triclinic ZnTl3AsSe4 [#1], -1% (001) biaxial strain by DFT-HSE06 -> longest center-to-vertex distance in the Tl coordination polyhedron 2.719 Å, strain perpendicular to the (001) plane 0.687 %
tetragonal Ti3AuIn2 [#123] by DFT-HSE06 -> DOS near E_F (about ±0.2 eV) 0.568 states/eV per atom
trigonal Hf4Si2CN [#164] by DFT-HSE06 -> elastic stiffness c33 329.1 GPa, elastic stiffness c44 148.1 GPa, ν (Hill average) 0.248, longitudinal wave velocity of the polycrystalline aggregate 5.478 km/s, polycrystalline transverse sound velocity 3.170 km/s, Debye temperature from elastic wave velocities 424.0 K
monoclinic Cs2ZnI4 (cesium tetraiodozincate) [#11] by DFT-PBEsol -> compression modulus 8 GPa